Calculations on Ni$_{3}$Fe$_{3}$Cu$_{2}$ in Cmmm with DFT-HSE06 yield a volume of 12 Å³/atom.
With DFT-r2SCAN, we obtain for the (100) surface of HfTiNb$_{2}$Ge$_{2}$ in I4mm (7.6 Å film) a density of states within about 0.2 eV of the Fermi level of 1.106 states/eV per atom.
With BEEF-vdW, we obtain for the (100) surface of SrLa$_{4}$Te$_{5}$ in I4/mmm (9.1 Å film) a density of states within about 0.2 eV of the Fermi level of 0.999 states/eV per atom.
With PET-OMat-S (machine-learned potential), we obtain for Zr6AlGaP in P-6 a shear modulus (Hill average) of 55.11 GPa, a Young's modulus (Hill average) of 142.1 GPa, a highest zone-centre vibration of the computed cell of 364.5 cm⁻¹, an energy of mixing from Zr6Al2P and Zr6Ga2P in the P-62m structure of 0.291 meV/atom, a Poisson's ratio (Hill average) of 0.289 and a longitudinal speed of sound in a polycrystal of 5.489 km/s.
Calculations on the (11$\bar{2}$0) surface of PbSnPo$_{2}$ in R$\bar{3}$m (9.2 Å film) with MS2 yield an electron affinity of 4.1 eV.
Calculations on a neutral Lu-on-Sr antisite in SrLu$_{2}$O$_{4}$ in Cmcm (28-atom cell, from the pure elements) with r2SCAN+SOC yield a formation energy of 0.8 eV.
With DFT-PBEsol, we obtain for the (110) surface of RhCoNiAl$_{3}$ in P4mm (4.1 Å film) a work function of 4.8 eV.
Calculations on ordered In$_{0.2}$Al$_{0.2}$Ga$_{0.6}$Sb in Cm with DFT-PBEsol yield a highest zone-centre vibration of the computed cell of 312.9 cm⁻¹, a median energy of the optical transitions of 2.846 eV and an energy of mixing from InAl4Sb5 and InGa4Sb5 in the Imm2 structure of 2.460 meV/atom.
Calculations on a neutral vacancy on the S sublattice (site 2 of 2) in Mn$_{2}$CrGeS$_{6}$ in R3 (30-atom cell) with DFT-PBEsol yield a density of states within about 0.4 eV of the Fermi level of 0.619 states/eV per atom, a spin polarisation near the Fermi level of -38.92 %, a net spin moment of the cell of 21.22 μB and a largest spin moment on one atom of 3.027 μB.
Calculations on the (10$\bar{1}$0) surface of UIrAl in P$\bar{6}$2m (5.9 Å film) with DFT-PBEsol yield a net magnetic moment of 0.7 μB/atom.
With DFT-PBEsol, we obtain for the (11$\bar{2}$0) surface of ZrNb$_{3}$CN$_{3}$ in P3m1 (6.1 Å film) a density of states within about 0.2 eV of the Fermi level of 0.635 states/eV per atom.
With DFT-r2SCAN, we obtain for the (001) surface of ScTi$_{5}$Co$_{6}$ in Immm (12.6 Å film) (remark: doubtful) a density of states within about 0.2 eV of the Fermi level of 0.556 states/eV per atom, a spin polarisation near the Fermi level of 18.41 % and a largest spin moment on one atom of 1.371 μB.
Calculations on the (001) surface of Ca2CdSb2 in Pnma (8.7 Å film) with DFT-PBEsol yield an electron affinity of 2.9 eV.
Calculations on Bi at the Sb position (3-fold site) in YSb$_{4}$Te$_{7}$ in P$\bar{3}$m1 (1 in 12) with DFT (LDA) (remark: doubtful: it includes the strain energy of another functional's geometry) yield a substitution energy of -0.2 eV.
With DFT-r2SCAN, we obtain for a neutral vacancy on the Cu sublattice in Sc$_{4}$Rh$_{3}$Cu in P4/mmm (32-atom cell, from the pure elements) (remark: doubtful) a formation energy of 1.2 eV.
With r2SCAN+D3(BJ), we obtain for an atomically thin sheet of Hf$_{2}$TiSnS$_{8}$ in C2/m (2 layers) an ionization energy of 6.7 eV.